With r2SCAN+U, we obtain for a (201)-oriented surface of fresnoite-type V3Rb2O8 a surface energy γ of 0.51 J/m².
Calculations on a (001)-oriented surface of monoclinic Pd2BaSe4 [#11] with DFT (r2SCAN) yield a surface energy γ of 0.55 J/m².
Calculations on the (01-11) surface of W(N3)6 [P-3] with r2SCAN+rVV10 (remark: perhaps lowered by a distortion) yield a surface energy γ of 0.13 J/m².
With DFT (r2SCAN), we obtain for a (023)-oriented surface of orthorhombic Hf3S [#63] a surface energy γ of 1.77 J/m².
With DFT (r2SCAN), we obtain for the (301) surface of Mg4As2S [I-42d] a surface energy γ of 0.58 J/m².
With DFT (r2SCAN), we obtain for a (11-23)-oriented surface of rhombohedral Mo2TaTi2 [#166] a surface energy γ of 2.72 J/m².
Calculations on a (010)-oriented surface of monoclinic Ga8InCd16Ag7S32 [#8] with DFT (r2SCAN) (remark: perhaps lowered by a distortion) yield a surface energy γ of 0.60 J/m².
Calculations on a (001)-oriented surface of tetragonal PbSrCl2F2 [#99] with DFT (r2SCAN) yield a surface energy γ of 0.19 J/m².